Calculated properties

- LiPd₂Sn (space group Fm3̄m, #225): RPBE (remark: not checked against measurements; the lattice has imaginary phonons at 295 K in one or more functionals) resistivity–mean free path product, constant-λ approximation 8.63 ×10⁻¹⁶ Ω m²
- NbAu₂ (space group P6/mmm, #191): DFT-PBEsol (remark: not checked against measurements; the phonons aren't converged; the lattice has imaginary phonons at 295 K in one or more functionals) ρλ along the a axis at constant λ 28.5 ×10⁻¹⁶ Ω m², resistivity–mean free path product for transport along c, constant-λ approximation 8.93 ×10⁻¹⁶ Ω m², ρλ averaged over directions at constant λ 16.5 ×10⁻¹⁶ Ω m²
- SrHgSn (space group P6₃mc, #186), cell and coordinates from the r²SCAN meta-GGA: r2SCAN + SOC (remark: its Fermi surface is small, so slight doping could change this greatly) ρλ along the a axis at constant λ 141 ×10⁻¹⁶ Ω m², resistivity–mean free path product for transport along c, constant-λ approximation 235 ×10⁻¹⁶ Ω m², resistivity times electron mean free path (same λ for all states, from the directional mean of the conductivity) 162 ×10⁻¹⁶ Ω m²
- CaCu₄Al₈ (space group I4/mmm, #139), cell and coordinates from the r²SCAN meta-GGA: LAK ρλ along the a axis at constant λ 18.9 ×10⁻¹⁶ Ω m², resistivity–mean free path product for transport along c, constant-λ approximation 19.2 ×10⁻¹⁶ Ω m², resistivity times electron mean free path (same λ for all states, from the directional mean of the conductivity) 19.0 ×10⁻¹⁶ Ω m²
- LaCuSb₂ (space group P4/nmm, #129), cell and coordinates from the r²SCAN meta-GGA: DFT-HSE06 (remark: without dispersion, so weakly bound layers or chains may lie too far apart) ρλ along the a axis at constant λ 15.5 ×10⁻¹⁶ Ω m², resistivity–mean free path product for transport along c, constant-λ approximation 146 ×10⁻¹⁶ Ω m², resistivity times electron mean free path (same λ for all states, from the directional mean of the conductivity) 22.1 ×10⁻¹⁶ Ω m²
- ScCu₂Si₂ (space group I4/mmm, #139), cell and coordinates from the r²SCAN meta-GGA: DFT-PBEsol ρλ along the a axis at constant λ 18.2 ×10⁻¹⁶ Ω m², resistivity–mean free path product for transport along c, constant-λ approximation 18.2 ×10⁻¹⁶ Ω m², resistivity times electron mean free path (same λ for all states, from the directional mean of the conductivity) 18.2 ×10⁻¹⁶ Ω m²
- ScRe2O6 (space group P21/c), r2SCAN structure, axes b < c < a: r2SCAN + SOC resistivity times electron mean free path (same λ for all states, from the directional mean of the conductivity) 29.5 ×10⁻¹⁶ Ω m²
- MgAu2Ga (space group P63/mmc), r2SCAN structure: DFT-PBEsol ρλ along the a axis at constant λ 11.3 ×10⁻¹⁶ Ω m², resistivity–mean free path product for transport along c, constant-λ approximation 26.7 ×10⁻¹⁶ Ω m², resistivity times electron mean free path (same λ for all states, from the directional mean of the conductivity) 14.0 ×10⁻¹⁶ Ω m²
- BaAlGe (space group P6̄m2, #187), cell and coordinates from the r²SCAN meta-GGA: DFT-r2SCAN (remark: the lattice has imaginary phonons at 295 K in one or more functionals) ρλ along the a axis at constant λ 18.2 ×10⁻¹⁶ Ω m², resistivity–mean free path product for transport along c, constant-λ approximation 42.3 ×10⁻¹⁶ Ω m², resistivity times electron mean free path (same λ for all states, from the directional mean of the conductivity) 22.5 ×10⁻¹⁶ Ω m²
- Li₂AuIn (space group F4̄3m, #216): r2SCAN + SOC (remark: not checked against measurements) resistivity–mean free path product, constant-λ approximation 10.0 ×10⁻¹⁶ Ω m²
- SrNi₃Ge₂ (space group P6₃/mmc, #194): RPBE (remark: not checked against measurements) ρλ along the a axis at constant λ 9.31 ×10⁻¹⁶ Ω m², resistivity–mean free path product for transport along c, constant-λ approximation 102 ×10⁻¹⁶ Ω m², ρλ averaged over directions at constant λ 13.4 ×10⁻¹⁶ Ω m²
- NiAs-type IrSn (space group P6₃/mmc, #194): TASK (remark: not checked against measurements) ρλ along the a axis at constant λ 9.97 ×10⁻¹⁶ Ω m², resistivity–mean free path product for transport along c, constant-λ approximation 14.7 ×10⁻¹⁶ Ω m², ρλ averaged over directions at constant λ 11.2 ×10⁻¹⁶ Ω m²